Q: What does r2SCAN give for Hg7ZnAsTe7 [Cm, no. 8] (far pair)?
A: The lattice constant a is 15.81 Å, the lattice constant b is 9.057 Å, the lattice constant c is 15.82 Å and the shortest distance between the two As atoms is 7.604 Å.

Task: estimate the r2SCAN result for the point defect Mn_{Ru} in RuRhPt2Al4 [P4mm, no. 99] (1 in 4).
Answer: lattice constant a 3.087 Å, lattice constant c 11.62 Å, mean distance from the doped site to its 8 nearest neighbours 2.652 Å and change in volume per atom 0.532 %

Q: What does PBEsol give for the point defect Se_{Te} (6-fold site) in a sheet of As4S3Te3 (1 in 6)?
A: The lattice constant a is 3.751 Å, the lattice constant b is 6.642 Å, the height between the outermost atoms is 6.711 Å, the mean distance from the doped site to its 6 nearest neighbours is 2.807 Å and the change in area per atom is -1.316 %.

Task: estimate the HSE06 result for CsSrCl3 [P4/mbm, no. 127].
Answer: lattice constant a 7.910 Å and lattice constant c 5.765 Å

Q: What does r2SCAN give for Sr2AgPd3Al4 [P-4m2] (remark: doubtful: the k-mesh, or the interpolation on it, may be too coarse)?
A: The lattice constant a is 4.530 Å and the lattice constant c is 9.994 Å.

Task: estimate the HSE06 result for HgMg2S2Te [P3m1, no. 156].
Answer: lattice constant a 4.223 Å, lattice constant c 10.39 Å, density 4.561 g/cm³, mean distance to the nearest neighbour 2.546 Å and mean distance from S to its 4 nearest neighbours 2.518 Å

Q: What does HSE06 give for BaMgBiH [P3m1, no. 156]?
A: The lattice constant a is 4.823 Å, the lattice constant c is 5.303 Å, the density is 5.776 g/cm³, the mean distance to the nearest neighbour is 2.367 Å and the shortest distance between two atoms is 1.904 Å.

Task: estimate the r2SCAN result for Ni4AgAl5 [P4/mmm, no. 123].
Answer: lattice constant a 2.881 Å and lattice constant c 15.19 Å

Task: estimate the r2SCAN result for Ti2HfCN2 [P-3m1, no. 164].
Answer: lattice constant a 3.101 Å and lattice constant c 15.08 Å

Task: estimate the r2SCAN result for In3Te2S2 [P-1, no. 2].
Answer: lattice constant a 4.023 Å, lattice constant b 6.921 Å, lattice constant c 7.101 Å, density 5.872 g/cm³, mean distance to the nearest neighbour 2.743 Å and mean distance from S to its 5 nearest neighbours 2.787 Å

Q: What does r2SCAN+rVV10 give for the point defect Br_{I} (site 2 of 4) in MoI3 [Pmmn, no. 59] (1 in 24)?
A: The lattice constant a is 6.502 Å, the lattice constant b is 12.34 Å, the lattice constant c is 7.124 Å, the mean distance from the doped site to its 2 nearest neighbours is 2.639 Å and the change in volume per atom is -0.578 %.

Task: estimate the PBEsol result for F substituting for O (next to 3 Co and 1 Cu) in Cu2CoCrO4 [C2/m] (1 in 16).
Answer: lattice constant a 4.901 Å, lattice constant b 2.900 Å, lattice constant c 11.43 Å, mean distance from the doped site to its 4 nearest neighbours 1.996 Å and change in volume per atom 1.254 %

Task: estimate the PBEsol result for a (110)-oriented slab of Y3ScIn4 (about 10 Å thick).
Answer: lattice constant a 5.143 Å, lattice constant b 14.81 Å, mean distance to the nearest neighbour 3.137 Å and height between the outermost atoms 7.947 Å

Q: What does r2SCAN give for the point defect Ni_{Ag} in AgGaTe2 [I-42d, no. 122] (1 in 8)?
A: The lattice constant a is 6.335 Å, the lattice constant c is 12.04 Å, the mean distance from the doped site to its 4 nearest neighbours is 2.581 Å and the change in volume per atom is -1.675 %.

Q: What does PBEsol give for the point defect Se_{Br} in EuHBr [P4/nmm, no. 129] (1 in 8)?
A: The lattice constant a is 4.057 Å, the lattice constant c is 6.958 Å, the mean distance from the doped site to its 9 nearest neighbours is 3.069 Å and the change in volume per atom is -1.414 %.

Q: What does HSE06 give for SrCaPI [R3m, no. 160]?
A: The lattice constant a is 4.416 Å and the lattice constant c is 22.98 Å.